1. amorphous indium gallium zinc oxide with an atomic ratio of In:Ga:Zn = 2:2:1, O atom (bonded to 1 Ga and 2 Zn at 1.86 to 2.02 Å), defect-free, melt-quenched sample 4: r2SCAN with semicore states (remark: such values missed their lab check; a learned potential made the glass) ¹⁷O quadrupolar coupling constant C_Q 4.06 MHz
2. amorphous In-Ga-Zn oxide (In:Ga:Zn = 3:1:2), O atom (bonded to 3 In; 3.12 Å from the defect) at an O vacancy (charge 0; the missing O was bonded to 2 In and 1 Ga; nearest metals In at 1.7 Å, In at 1.9 Å, Ga at 2.3 Å, In at 3.3 Å and In at 3.7 Å): r²SCAN (remark: such values missed their lab check; a learned potential made the glass; it may ionize in a larger cell) ¹⁷O quadrupolar coupling constant C_Q 6.19 MHz, quadrupolar asymmetry parameter η_Q 0.50
3. amorphous indium gallium zinc oxide with an atomic ratio of In:Ga:Zn = 1:1:4, O atom (bonded to 4 Zn; to 1 In and 3 Zn without the defect; 3.00 Å from the defect) at an O vacancy holding one H (charge -1; as H on metal; the missing O was bonded to 1 Ga and 3 Zn; nearest metals Ga at 1.7 Å, Zn at 2.0 Å, Zn at 2.5 Å, Zn at 2.6 Å and Zn at 3.3 Å): LAK on r2SCAN geometries (remark: such values missed their lab check; a learned potential made the glass; it may ionize in a larger cell; metals trap two of the electrons, and in HSE06 such forms are almost never as stable as charge +1; includes a lasting rearrangement of the glass) ¹⁷O quadrupolar coupling constant C_Q 3.15 MHz
4. amorphous Ga-Zn mixed oxide with a molar Ga-to-Zn ratio of 5:1, O atom (bonded to 3 Ga; 3.07 Å from the defect) at an O vacancy (charge 0; the missing O was bonded to 2 Ga and 2 Zn; nearest metals Zn at 1.6 Å, Ga at 1.6 Å, Zn at 2.2 Å, Ga at 2.3 Å and Ga at 3.2 Å): LAK on r2SCAN geometries (remark: such values missed their lab check; a learned potential made the glass) ¹⁷O quadrupolar coupling constant C_Q 5.50 MHz
5. amorphous InGaZnO4 of low density (5.24 g/cm³), O atom (bonded to 1 In and 2 Ga; to 2 In, 1 Ga and 1 Zn without the defect; 2.85 Å from the defect) at an O vacancy holding two H (charge +2; as one H on metal and a hydroxyl; the missing O was bonded to 2 In and 2 Zn; nearest metals Zn at 1.9 Å, Zn at 2.0 Å, In at 2.3 Å, In at 2.7 Å and Ga at 3.5 Å): LAK on r2SCAN geometries (remark: such values missed their lab check; a learned potential made the glass) ¹⁷O quadrupolar coupling constant C_Q 5.46 MHz
6. amorphous In-Ga-Zn oxide (In:Ga:Zn = 1:2:1), O atom (bonded to 1 In, 1 Ga and 1 Zn; 3.04 Å from the defect) at an O vacancy (charge +2; the missing O was bonded to 1 Ga and 3 Zn; nearest metals Zn at 2.2 Å, Zn at 2.4 Å, Ga at 2.7 Å, Zn at 2.9 Å and In at 3.5 Å): LAK on r2SCAN geometries (remark: such values missed their lab check; a learned potential made the glass) ¹⁷O quadrupolar coupling constant C_Q 4.30 MHz
7. amorphous indium gallium zinc oxide with an atomic ratio of In:Ga:Zn = 1:1:2, O atom (bonded to 2 In and 2 Zn; 2.97 Å from the defect) at interstitial H (charge -1; as H on metal; nearest metals Zn at 1.7 Å, Ga at 1.7 Å, Zn at 2.9 Å, Zn at 3.0 Å and In at 3.3 Å): r²SCAN (remark: such values missed their lab check; a learned potential made the glass; usually not the lowest form at this charge; includes a lasting rearrangement of the glass) ¹⁷O quadrupolar coupling constant C_Q -1.58 MHz, quadrupolar asymmetry parameter η_Q 0.14
8. amorphous In-Zn oxide (In:Zn = 1:1), O atom (bonded to 2 In and 2 Zn at 2.01 to 2.18 Å), defect-free, quenched sample 3: HSE06 on r2SCAN geometries (remark: such values missed their lab check; a learned potential made the glass) ¹⁷O quadrupolar coupling constant C_Q 2.70 MHz
9. amorphous indium gallium zinc oxide with an atomic ratio of In:Ga:Zn = 2:1:3, O atom (bonded to 3 In and 1 Ga at 1.85 to 2.39 Å), defect-free, melt-quenched sample 1: LAK on r2SCAN geometries (remark: such values missed their lab check; a learned potential made the glass) ¹⁷O quadrupolar coupling constant C_Q -3.05 MHz
10. amorphous In-Ga oxide (In:Ga = 3:1), O atom (bonded to 3 In and 1 Ga; 3.17 Å from the defect) at an O vacancy holding one H (charge -1; as H on metal; the missing O was bonded to 4 In; nearest metals Ga at 1.6 Å, In at 2.2 Å, In at 2.3 Å, In at 2.6 Å and In at 3.7 Å): HSE06 on r2SCAN geometries (remark: such values missed their lab check; a learned potential made the glass; it may ionize in a larger cell; metals trap two of the electrons, and in HSE06 such forms are almost never as stable as charge +1) ¹⁷O quadrupolar coupling constant C_Q -2.03 MHz
11. amorphous indium gallium zinc oxide with an atomic ratio of In:Ga:Zn = 5:1:3, O atom (bonded to 1 In, 1 Ga and 2 Zn at 1.84 to 2.12 Å), defect-free, melt-quenched sample 4: HSE06 on r2SCAN geometries (remark: such values missed their lab check; a learned potential made the glass) ¹⁷O quadrupolar coupling constant C_Q -2.66 MHz
12. amorphous In-Zn mixed oxide with a molar In-to-Zn ratio of 1:3, O atom (bonded to 2 In and 2 Zn; 3.39 Å from the defect) at interstitial H (charge -1; as H on metal; nearest metals Zn at 1.8 Å, Zn at 1.9 Å, In at 2.1 Å, Zn at 2.9 Å and Zn at 3.0 Å): HSE06 on r2SCAN geometries (remark: such values missed their lab check; a learned potential made the glass; usually not the lowest form at this charge) ¹⁷O quadrupolar coupling constant C_Q 2.34 MHz
13. amorphous indium gallium zinc oxide with an atomic ratio of In:Ga:Zn = 1:3:2, O atom (bonded to 2 Ga and 1 Zn at 1.83 to 1.93 Å), defect-free, melt-quenched sample 2: LAK on r2SCAN geometries (remark: such values missed their lab check; a learned potential made the glass) ¹⁷O quadrupolar coupling constant C_Q 4.71 MHz
14. amorphous In-Zn mixed oxide with a molar In-to-Zn ratio of 5:1, O atom (bonded to 4 In; 2.89 Å from the defect) at interstitial H (charge +1; as a hydroxyl; nearest metals In at 2.5 Å, In at 2.6 Å, In at 2.7 Å, In at 2.9 Å and In at 3.0 Å): HSE06 on r2SCAN geometries (remark: such values missed their lab check; a learned potential made the glass) ¹⁷O quadrupolar coupling constant C_Q 3.55 MHz
15. Ga2O3 in the amorphous state, O atom (bonded to 3 Ga; 3.94 Å from the defect) at interstitial H (charge +1; as a hydroxyl; nearest metals Ga at 2.5 Å, Ga at 2.6 Å, Ga at 2.9 Å, Ga at 3.0 Å and Ga at 3.3 Å): HSE06 on r2SCAN geometries (remark: such values missed their lab check; a learned potential made the glass) ¹⁷O quadrupolar coupling constant C_Q 5.65 MHz
16. amorphous indium gallium zinc oxide with an atomic ratio of In:Ga:Zn = 3:1:1, O atom (bonded to 3 In and 1 Ga at 2.13 to 2.17 Å), defect-free, melt-quenched sample 1: HSE06 on r2SCAN geometries (remark: such values missed their lab check; a learned potential made the glass) ¹⁷O quadrupolar coupling constant C_Q 2.10 MHz
17. amorphous In-Ga mixed oxide with a molar In-to-Ga ratio of 2:1, O atom (bonded to 4 In; 3.88 Å from the defect) at interstitial H (charge -1; as a hydroxyl; nearest metals In at 2.5 Å, Ga at 2.5 Å, In at 2.6 Å, In at 2.6 Å and In at 2.9 Å): r²SCAN (remark: such values missed their lab check; a learned potential made the glass; it may ionize in a larger cell; metals trap two of the electrons, and in HSE06 such forms are almost never as stable as charge +1; includes a lasting rearrangement of the glass) ¹⁷O quadrupolar coupling constant C_Q -2.45 MHz, quadrupolar asymmetry parameter η_Q 0.81
18. amorphous indium gallium zinc oxide with an atomic ratio of In:Ga:Zn = 3:2:1, O atom (bonded to 1 In, 2 Ga and 1 Zn at 1.92 to 2.37 Å), defect-free, melt-quenched sample 1: r2SCAN with semicore states (remark: such values missed their lab check; a learned potential made the glass) ¹⁷O quadrupolar coupling constant C_Q 2.88 MHz
19. amorphous indium gallium zinc oxide with an atomic ratio of In:Ga:Zn = 4:1:1, O atom (bonded to 2 In, 1 Ga and 1 Zn; 2.53 Å from the defect) at an O vacancy holding one H (charge +1; as H on metal; the missing O was bonded to 3 In and 1 Ga; nearest metals In at 2.2 Å, In at 2.2 Å, In at 2.3 Å, Ga at 2.4 Å and In at 3.1 Å): LAK on r2SCAN geometries (remark: such values missed their lab check; a learned potential made the glass) ¹⁷O quadrupolar coupling constant C_Q 4.26 MHz
20. amorphous Ga-Zn mixed oxide with a molar Ga-to-Zn ratio of 2:1, O atom (bonded to 1 Ga and 2 Zn at 1.81 to 2.01 Å), defect-free, melt-quenched sample 2: LAK on r2SCAN geometries (remark: such values missed their lab check; a learned potential made the glass) ¹⁷O quadrupolar coupling constant C_Q 3.10 MHz
21. amorphous indium gallium zinc oxide with an atomic ratio of In:Ga:Zn = 5:1:6, O atom (bonded to 4 In; 3.37 Å from the defect) at an O vacancy holding one H (charge -1; as H on metal; the missing O was bonded to 1 In, 1 Ga and 1 Zn; nearest metals In at 1.7 Å, In at 2.0 Å, In at 2.3 Å, Zn at 2.3 Å and Zn at 3.7 Å): r²SCAN (remark: such values missed their lab check; a learned potential made the glass; the structure isn't a minimum in HSE06; metals trap two of the electrons, and in HSE06 such forms are almost never as stable as charge +1) ¹⁷O quadrupolar coupling constant C_Q 2.09 MHz, quadrupolar asymmetry parameter η_Q 0.81
22. amorphous indium gallium zinc oxide with an atomic ratio of In:Ga:Zn = 2:1:1, O atom (of a hydroxyl; neighbours In at 2.24 Å (which has 5 O), In at 2.29 Å (6 O), In at 2.31 Å (5 O); H at 0.986 Å; 0.99 Å from the defect) at an O vacancy holding two H (charge +2; as one H on metal and a hydroxyl; the missing O was bonded to 1 In, 1 Ga and 1 Zn; nearest metals Ga at 1.8 Å, Zn at 2.1 Å, In at 2.1 Å, Ga at 3.0 Å and Zn at 3.6 Å): r²SCAN (remark: such values missed their lab check; a learned potential made the glass; includes a lasting rearrangement of the glass) ¹⁷O quadrupolar coupling constant C_Q -4.65 MHz, quadrupolar asymmetry parameter η_Q 0.52
23. amorphous indium gallium zinc oxide with an atomic ratio of In:Ga:Zn = 1:4:1, O atom (bonded to 2 In and 2 Ga; 3.81 Å from the defect) at an O vacancy holding one H (charge +1; as H on metal; the missing O was bonded to 1 In and 2 Ga; nearest metals Ga at 1.7 Å, Ga at 1.9 Å, In at 2.2 Å, Ga at 3.4 Å and In at 3.4 Å): LAK on r2SCAN geometries (remark: such values missed their lab check; a learned potential made the glass) ¹⁷O quadrupolar coupling constant C_Q 2.14 MHz
24. amorphous Ga-Zn mixed oxide with a molar Ga-to-Zn ratio of 1:2, O atom (bonded to 1 Ga and 3 Zn; 2.86 Å from the defect) at an O vacancy holding one H (charge -1; as H on metal; the missing O was bonded to 1 Ga and 3 Zn; nearest metals Zn at 1.5 Å, Zn at 1.6 Å, Zn at 1.8 Å, Zn at 2.0 Å and Zn at 3.3 Å): HSE06 on r2SCAN geometries (remark: such values missed their lab check; a learned potential made the glass; metals trap two of the electrons, and in HSE06 such forms are almost never as stable as charge +1) ¹⁷O quadrupolar coupling constant C_Q 4.12 MHz